Simulation summary

## TiMo3Te8 (Pm)
PBE+D3(BJ) results
formation energy: -0.33 eV per atom

## Mg5ZnO6 (P31m)
GGA-PBE results
formation energy: -2.46 eV per atom

## MgY2NiCu (Cmmm)
GGA-PBEsol results
formation energy: -0.31 eV per atom

## TiTa (Cmmm)
GGA-PBEsol results
formation energy: 0.06 eV per atom

## MoB4 (Immm)
GGA-PBE results
formation energy: -0.18 eV per atom

## BaPbLaPO6 (F-43m)
revPBE results
formation energy: -2.09 eV per atom

## HfTiSi4 (Amm2)
GGA-PBEsol results
formation energy: -0.65 eV per atom

## SnGeBi2Sb2Te8 (C2/m)
r2SCAN meta-GGA results
formation energy: -0.01 eV per atom

## NbBiCl (P3m1), nanosheet, 1-layer-thick film
GGA-PBE results
remark: doubtful: it includes the strain energy of another functional's geometry
formation energy: -0.39 eV per atom

## Ta2RuCo (P4/mmm)
r2SCAN meta-GGA results
remark: not the ground state; doubtful: it includes the strain energy of another functional's geometry
formation energy: -0.27 eV per atom

## Cd2HfZrO6 (R3)
DFT-LDA results
remark: doubtful: it includes the strain energy of another functional's geometry
formation energy: -2.74 eV per atom

## GeSiCSn (P3m1)
PET-OMAD-S (machine-learned potential) results
formation energy: 0.36 eV per atom